{"compound": "m-phase ZrO2(001) on an amorphous SiO2 layer", "system": "mean line of the regular Si atoms inside the amorphous SiO2 in a stack", "method": "PBEsol ΔSCF on HSE06 geometries", "remark": "one small model of the interface", "core-level Si 2p binding energy (from the valence band maximum of monoclinic ZrO2, calibrated to one measured line) [eV]": 101.03}
{"compound": "HfO2/SiO2 on Si(001) (model 2)", "system": "mean line of the regular Si atoms inside the amorphous SiO2 on the channel's upper face in a stack", "method": "r2SCAN ΔSCF on HSE06 geometries", "remark": "one small model of the interface; includes this model's interface dipole", "BE(Si 2p) from the valence-band edge EV of Si after calibration against a single measured line [eV]": 103.43}
{"compound": "1.5% biaxially compressed SiO2/Si(001)", "system": "mean line of the regular Si atoms inside the Si in a stack", "method": "r2SCAN ΔSCF on HSE06 geometries", "remark": "one small model of the interface", "BE(Si 2p) from the valence-band edge EV of Si after calibration against a single measured line [eV]": 99.31}
{"compound": "amorphous SiO2 between Ru(0001) electrodes with 1.1 more O per nm²", "system": "mean line of the regular Si atoms 3 to 5.5 Å from the metal in the amorphous SiO2 in a stack", "method": "r2SCAN ΔSCF", "remark": "one small model of the interface; the oxide's binding energies are probably too high", "Si 2p binding energy relative to the Fermi level, calibrated to one measured line [eV]": 103.66}